First-principles data

trigonal tellurium, interstitial Al by r2SCAN+rVV10 (remark: the spin is unsure; a lower state may be missing) => N<sub>unpaired</sub> (q = +3) 0.0, N<sub>unpaired</sub> (q = +1) 0.0, N<sub>unpaired</sub> (q = 0) 1, μ_Al in the PAW sphere at defect charge state q = 0 0.02 μ_B
α-AlF3 (R-3c), interstitial W by r2SCAN (remark: the spin is unsure; a lower state may be missing) => N<sub>unpaired</sub> (q = -1) 1, N<sub>unpaired</sub> (q = -2) 2
sapphire (aluminium oxide), Cl-for-O substitution by r2SCAN => N<sub>unpaired</sub> (q = +1) 0.0, N<sub>unpaired</sub> (q = 0) 1
w-aluminium nitride, interstitial B by r2SCAN (remark: the spin is unsure; a lower state may be missing) => N<sub>unpaired</sub> (q = -3) 0.0, μ_B in the PAW sphere at defect charge state q = +2 0.32 μ_B, μ_B in the PAW sphere at defect charge state q = 0 0.25 μ_B, μ_B in the PAW sphere at defect charge state q = -1 0.41 μ_B, μ_B in the PAW sphere at defect charge state q = -2 0.18 μ_B
monoclinic arsenic(III) selenide, Hf-for-As substitution, 4e position, CN = 3 (Se), average neighbour distance 2.42 Å by r2SCAN+rVV10 (remark: the spin is unsure) => N<sub>unpaired</sub> (q = +1) 0.0, N<sub>unpaired</sub> (q = 0) 1, N<sub>unpaired</sub> (q = -1) 0.0, N<sub>unpaired</sub> (q = -2) 1, N<sub>unpaired</sub> (q = -3) 0.0, μ_Hf in the PAW sphere at defect charge state q = 0 0.05 μ_B
GeSi<sub>3</sub> (P-4m2), Ta-for-Si substitution, ordered alloy, host site 2g (neighbors: 2 × Si, 2 × Ge, ⟨d⟩ = 2.38 Å) by r2SCAN (remark: the spin is unsure) => N<sub>unpaired</sub> (q = +1) 0.0, N<sub>unpaired</sub> (q = 0) 1, N<sub>unpaired</sub> (q = -1) 2, μ_Ta in the PAW sphere at defect charge state q = 0 0.56 μ_B, μ_Ta in the PAW sphere at defect charge state q = -1 1.00 μ_B
Si<sub>2</sub>ON<sub>2</sub> (disilicon dinitride oxide) (Cmc2<sub>1</sub>), interstitial Cr by r2SCAN (remark: a lower state may be missing) => N<sub>unpaired</sub> (q = +2) 4, N<sub>unpaired</sub> (q = +1) 5, N<sub>unpaired</sub> (q = -2) 2, μ_Cr in the PAW sphere at defect charge state q = +2 3.38 μ_B, μ_Cr in the PAW sphere at defect charge state q = +1 3.91 μ_B, μ_Cr in the PAW sphere at defect charge state q = -2 2.12 μ_B
InAl7N8 (Cm), B on N's site, an ordered alloy, on the 2a site with 4 Al neighbours at a mean 1.94 Å by r2SCAN (remark: the spin is unsure) => N<sub>unpaired</sub> (q = +4) 0.0, N<sub>unpaired</sub> (q = +1) 3, N<sub>unpaired</sub> (q = 0) 2, N<sub>unpaired</sub> (q = -1) 1, N<sub>unpaired</sub> (q = -2) 0.0, μ_B in the PAW sphere at defect charge state q = +1 0.90 μ_B
LiNbO3-type lithium metatantalate, Zr-for-Li substitution by r2SCAN (remark: the spin is unsure) => N<sub>unpaired</sub> (q = +3) 0.0, N<sub>unpaired</sub> (q = +2) 1, N<sub>unpaired</sub> (q = +1) 0.0
2H-molybdenum(IV) telluride (P6<sub>3</sub>/mmc), Zr-for-Mo substitution by r2SCAN+rVV10 (remark: the spin is unsure) => N<sub>unpaired</sub> (q = 0) 2, N<sub>unpaired</sub> (q = -1) 1, N<sub>unpaired</sub> (q = -2) 0.0, μ_Zr in the PAW sphere at defect charge state q = 0 0.12 μ_B, μ_Zr in the PAW sphere at defect charge state q = -1 0.06 μ_B
ScAl7N8 (Cm), P on N's site, an ordered alloy, on the 2a site with 4 Al neighbours at a mean 1.94 Å by r2SCAN => N<sub>unpaired</sub> (q = +6) 0.0, N<sub>unpaired</sub> (q = +1) 1, N<sub>unpaired</sub> (q = 0) 0.0
bixbyite In2O3 (Ia-3), Al on In's site, on the 8a site with 6 O neighbours at a mean 2.18 Å by r2SCAN => N<sub>unpaired</sub> (q = +2) 0.0, N<sub>unpaired</sub> (q = +1) 1, N<sub>unpaired</sub> (q = 0) 0.0